Computed values

crystal  symmetry  case  theory  remark  result
an extra Rh atom in amorphous La2Si2O7  -  charge +1, Fermi level at mid-gap, mean over cells' lowest sites  DFT (r2SCAN)  not checked against measurements; a learned potential made the glass; the glass settled further in some cells  formation energy in the Rh-rich limit (bulk Rh reference) 1.91 eV; dissolution energy with respect to a free Rh atom -3.49 eV
HfB<sub>2</sub> (hafnium diboride)  P6/mmm  Mo<sub>Hf</sub> center  DFT (r2SCAN)  not checked against measurements; may not be converged with the cell's size  Mo impurity formation energy, referenced to bulk Mo and bulk Hf 2.56 eV